Simulation summary

formula & space group & case & functional & remark & base-10 logarithm of the solid solubility of phosphorus at 100 °C in atoms per matrix atom & base-10 logarithm of the solid solubility of phosphorus at 400 °C in atoms per matrix atom & base-10 logarithm of the solid solubility of phosphorus at 800 °C in atoms per matrix atom \\
\hline
TiSi$_2$ & Fddd, no. 70 & P in an interstitial position, P on the Si site with the host atom pushed off it, p(P2) = 1 bar, assuming no compound formation & r2SCAN+rVV10 on rescaled r2SCAN geometries & not checked against measurements; the lowest interstitial has a host atom off its site, which may take a high barrier to reach; in the undisturbed crystal it would dissolve less, bind to vacancies more strongly and perhaps move faster & -16.4 & -10.8 & -8.2 \\